DFT results

SnSb2Te4, sheet, two layers, parallel, Te over Sb | DFT (LDA) | calculated electronic band gap: 0.43 eV
MoS2, sheet, two layers, turned 180°, S over S | PBE+D3(BJ) | calculated electronic band gap: 1.54 eV